[r2SCAN-D4//ωB97X-D3(BJ)] gas-phase MoF6 + CH3 abstraction product complex before separation into MoF5 and CH3F, doublet state (remark: not checked against measurements): H(298 K) − ΣH(free reactants, 298 K) = -83.7 kJ/mol
[PW6B95-D3(BJ)//ωB97X-D3(BJ)] gas-phase GeCl4 + Al(C2H5)3 ligand-exchange product complex before dissociation into GeCl3CH2CH3 and Al(C2H5)2Cl, spin-zero state (remark: not checked against measurements): H(298 K) − ΣH(free reactants, 298 K) = -183.3 kJ/mol
[PW6B95-D3(BJ)//ωB97X-D3(BJ)] an intermediate of the gas-phase silylation Pt(CH3)2(cod) + Si2H6 → Pt(SiH3)(CH3)(cod) + SiH3CH3, singlet, whose only reacting bonds are the old Pt-C and the new Pt-Si; cod: 1,5-cyclooctadiene (remark: not checked against measurements): H(298 K) − ΣH(free reactants, 298 K) = -36.1 kJ/mol
[ωB97M-V//ωB97X-D3(BJ)] the reactant complex of the gas-phase abstraction CoCl2 + SiH3 → CoCl + SiH3Cl, triplet (remark: not checked against measurements): H(298 K) − ΣH(free reactants, 298 K) = -133.2 kJ/mol
[ωB97M-V//ωB97X-D3(BJ)] precomplex for the vapor-phase conversion of MoCl5 and B(OH)(OSiH3)2 into Mo(OB(OSiH3)2)Cl4 and HCl, doublet; second reactant: a molecular model of boron's hydroxyl; surface modeled: silica (remark: not checked against measurements): H(298 K) − ΣH(free reactants, 298 K) = -45.9 kJ/mol
[ωB97M-V//ωB97X-D3(BJ)] the product complex of the gas-phase reaction WF6 + Si(NH2)4 → W(NH2)F5 + SiF(NH2)3, singlet; second reactant: a molecular model of an amino group; surface modeled: silicon nitride (remark: not checked against measurements): H(298 K) − ΣH(free reactants, 298 K) = -80.7 kJ/mol
[PBE0-D3(BJ)//ωB97X-D3(BJ)] the reactant complex of the gas-phase ligand exchange InF3 + Si2H6 → InHF2 + SiH3SiH2F, singlet (remark: not checked against measurements): H(298 K) − ΣH(free reactants, 298 K) = -38.1 kJ/mol
[r2SCAN-D4//ωB97X-D3(BJ)] reactant complex of the gas-phase ligand exchange SiH3N(CH3)2 + Al(C2H5)3 → SiH3CH2CH3 + Al(N(CH3)2)(C2H5)2, spin-zero state (remark: not checked against measurements): H(298 K) − ΣH(free reactants, 298 K) = -91.3 kJ/mol
[r2SCAN-D4//ωB97X-D3(BJ)] reactant complex of the gas-phase ligand exchange Cu(hfac)(vtms) + AlH3 → CuH(vtms) + AlH2(hfac), singlet; hfac: hexafluoroacetylacetonate, vtms: vinyltrimethylsilane, SiC5H12 (remark: not checked against measurements): H(298 K) − ΣH(free reactants, 298 K) = -63.6 kJ/mol
[r2SCAN-D4//ωB97X-D3(BJ)] product complex of the gas-phase protolysis Cu(dmap)2 + HCl → Cu(dmap)Cl + Hdmap, doublet; Hdmap: 1-dimethylamino-2-propanol, dmap: 1-dimethylamino-2-propoxide (remark: not checked against measurements): H(298 K) − ΣH(free reactants, 298 K) = -113.2 kJ/mol
[r2SCAN-D4//ωB97X-D3(BJ)] product complex of the gas-phase protolysis RuCp2 + HCl → RuCpCl + CpH, spin-zero state (remark: not checked against measurements): H(298 K) − ΣH(free reactants, 298 K) = 31.5 kJ/mol
[PW6B95-D3(BJ)//ωB97X-D3(BJ)] pre-reaction complex of the gas-phase reaction Al(CH3)3 + Si(NH2)(OSiH3)3 → Al(CH3)2(NH2) + Si(CH3)(OSiH3)3, singlet; second reactant: a molecular model of an amino group on oxide; surface modeled: silicon oxynitride (remark: not checked against measurements): H(298 K) − ΣH(free reactants, 298 K) = -94.1 kJ/mol
[PW6B95-D3(BJ)//ωB97X-D3(BJ)] reactant complex of the gas-phase abstraction Ir(MeCp)(chd) + CH3 → Ir(cyclo[C(CH2)CHCHCHCH])(chd) + CH4, doublet; chd: 1,3-cyclohexadiene (remark: not checked against measurements): H(298 K) − ΣH(free reactants, 298 K) = -3.3 kJ/mol
[PBE0-D3(BJ)//ωB97X-D3(BJ)] pre-reaction complex of the gas-phase reaction MoO2Br2 + Si(NH2)3 → MoO2Br + SiBr(NH2)3, doublet; second reactant: a molecular model of a K centre, which is a threefold Si with an unpaired electron; surface modeled: silicon nitride (remark: not checked against measurements): H(298 K) − ΣH(free reactants, 298 K) = -92.4 kJ/mol
[PW6B95-D3(BJ)//ωB97X-D3(BJ)] pre-reaction complex of the gas-phase reaction SiCl(CH3)3 + HOSiH2OSiH2OH → Si(CH3)3(OSiH2OSiH2OH) + HCl, singlet; second reactant: a molecular model of a pair of neighbouring silanols; surface modeled: silica (remark: not checked against measurements): H(298 K) − ΣH(free reactants, 298 K) = -28.0 kJ/mol
[r2SCAN-D4//ωB97X-D3(BJ)] reactant complex of the gas-phase abstraction Ru(CH2CHCHCH2)(PhEt) + Cl → Ru(cyclo[C(CH2CH2)CHCHCHCHCH])(CH2CHCHCH2) + HCl, doublet; PhEt: ethylbenzene (remark: not checked against measurements): H(298 K) − ΣH(free reactants, 298 K) = -181.7 kJ/mol